Simulation summary

Calculations on MnNiSi (P6_3/mmc, No. 194) (pressure: 1.5 GPa) with PBEsol yield a unit-cell edge length a of 3.898 Å, a cell length c of 5.028 Å, a crystal density of 7.112 g cm⁻³, an average distance from each atom to its closest neighbor of 2.339 Å, a distance from nickel to the closest atom in its first coordination shell of 2.251 Å and a maximum distance from Ni to its first-shell neighbors of 2.578 Å. When MnNiSi (hexagonal Ni2In type, P63/mmc) at ambient pressure is measured, a = 4.04, c = 5.38 Å (1273 K).